First-principles data

TiMo2Si6 in C222 by r²SCAN -> interband contribution to ε2 at 0.5 eV 27, interband contribution to ε2 at 0.75 eV 29, interband contribution to ε2 at 1 eV 12, interband contribution to ε2 at 1.25 eV 9.6, interband contribution to ε2 at 1.5 eV 15, interband contribution to ε2 at 2 eV 23
AgAu in I41/amd by r²SCAN -> interband contribution to ε2 at 3 eV 5.2, interband contribution to ε2 at 5 eV 4.4
Ca3 Zn1 in Pnma by r²SCAN -> interband contribution to ε2 at 0.5 eV 96, interband contribution to ε2 at 0.75 eV 46, interband contribution to ε2 at 1 eV 25, interband contribution to ε2 at 1.25 eV 13, interband contribution to ε2 at 1.5 eV 9.3, interband contribution to ε2 at 2 eV 5.1
Sc2 Zr3 in R-3m by r²SCAN -> interband contribution to ε2 at 0.5 eV 89, interband contribution to ε2 at 0.75 eV 58, interband contribution to ε2 at 1 eV 37, interband contribution to ε2 at 1.25 eV 30, interband contribution to ε2 at 1.5 eV 21, interband contribution to ε2 at 2 eV 16
MgTiRhPt in F-43m by r²SCAN -> interband contribution to ε2 at 3 eV 15, interband contribution to ε2 at 5 eV 8.1
Au5 Bi2 Ge2 in C2/m by r²SCAN -> interband contribution to ε2 at 0.5 eV 59, interband contribution to ε2 at 0.75 eV 57, interband contribution to ε2 at 1 eV 50, interband contribution to ε2 at 1.25 eV 39, interband contribution to ε2 at 1.5 eV 34, interband contribution to ε2 at 2 eV 25
Y3Cu2Ag in P4/mmm by r²SCAN -> interband contribution to ε2 at 0.5 eV 57, interband contribution to ε2 at 0.75 eV 50, interband contribution to ε2 at 1 eV 30, interband contribution to ε2 at 1.25 eV 13, interband contribution to ε2 at 1.5 eV 7.3, interband contribution to ε2 at 2 eV 6.2
Ba1 Mg13 in Fm-3c by r²SCAN -> interband contribution to ε2 at 3 eV 4.2, interband contribution to ε2 at 5 eV 0.96
Mg2TiAl5 in I4/mmm by r²SCAN -> interband contribution to ε2 at 3 eV 25, interband contribution to ε2 at 5 eV 4.8
As3 P1 Se4 Y8 in R-3m by r²SCAN -> interband contribution to ε2 at 0.5 eV 3.3, interband contribution to ε2 at 0.75 eV 4.7, interband contribution to ε2 at 1 eV 5.5, interband contribution to ε2 at 1.25 eV 2.4, interband contribution to ε2 at 1.5 eV 1.4, interband contribution to ε2 at 2 eV 0.93
TiCuZn2 in P4/mmm by r²SCAN -> interband contribution to ε2 at 3 eV 15, interband contribution to ε2 at 5 eV 12
Au2 Ba3 Zn4 in C2/m by r²SCAN -> interband contribution to ε2 at 3 eV 3.7, interband contribution to ε2 at 5 eV 4.7
Mo1 V1 W14 in Cmmm by r²SCAN -> interband contribution to ε2 at 3 eV 21, interband contribution to ε2 at 5 eV 21
Al10 La1 Mg2 in Fmmm by r²SCAN -> interband contribution to ε2 at 3 eV 12, interband contribution to ε2 at 5 eV 3.0
Rh5 Ti6 V1 in Cmmm by r²SCAN -> interband contribution to ε2 at 0.5 eV 63, interband contribution to ε2 at 0.75 eV 47, interband contribution to ε2 at 1 eV 46, interband contribution to ε2 at 1.25 eV 44, interband contribution to ε2 at 1.5 eV 41, interband contribution to ε2 at 2 eV 25
palladinite (palladium oxide) by r²SCAN -> interband contribution to ε2 at 0.5 eV 4.6, interband contribution to ε2 at 0.75 eV 1.6, interband contribution to ε2 at 1 eV 0.96, interband contribution to ε2 at 1.25 eV 0.92, interband contribution to ε2 at 1.5 eV 3.7, interband contribution to ε2 at 2 eV 11